Crystal & Symmetry & Theory & Remark & Result \\
\hline
tetragonal NaPb$_2$Tm & P4/mmm, no. 123 & DFT-PBEsol & - & rise of pressure for each kelvin at fixed volume and 300 K by PBEsol 2.58 MPa/K; adiabatic warming under pressure at 300 K by PBEsol 14.3 K/GPa \\
LiTe2 & I4/mmm & r2SCAN+rVV10 & - & density 5.14 g/cm³; energy above competing phases 116 meV/atom; cohesive energy 2.68 eV/atom; states at Fermi level 0.32 per eV per atom \\
orthorhombic AlNiSiY & Cmcm, no. 63 & DFT-r2SCAN & - & width of the hyperbolic range of photon energy 0.00 eV; chroma C* 3; lightness L* 73; redness a* -2; yellowness b* 3; least plasma energy over polarisations 3.82 eV \\
RhIrSn & Pnma & DFT-r2SCAN & the magnetic order is undecided & magnetic moment 0.03 μB per atom \\